DFT results

CoCuRu2 (space group Pmmm), (1 1 0) facet, 4.2 Å film
functional: PW91
remark: doubtful
mean density of states in a window of roughly ±0.2 eV centred on E_F: 1.330 states/eV per atom